Computed values

| compound | symmetry | method | cell volume per atom [A^3/atom] |
|---|---|---|---|
| HgCd2Se3 | No. 156 | Stillinger-Weber (force field) | 27.8 |
| Zn2ReLa | No. 123 | PBEsol | 18.2 |
| W3HfC2 | No. 194 | WC | 13.2 |
| CuNiTi2 | No. 11 | MACE-MPA-0 (machine-learned potential) | 14.0 |